Calculated properties

## hydroxylated rutile SnO2(110) with terminal and bridging OH at 4.7 and 4.7 per nm² respectively, reaction O-H* + MoOCl4 → O-MoOCl3* + HCl, surface cell area 1.29 nm²
optB88-vdW//r²SCAN+rVV10 results
remark: r2SCAN+rVV10 missed its lab check on barriers; a higher saddle may lie on the way; a lower path may exist; other bonds change too; sensitive to the slab's thickness; the products lie above the transition state; the saddle covers only an earlier part of the step; the saddle covers only part of the step; the saddle may be that of another motion
largest barrier from any local minimum along the path: 0.18 eV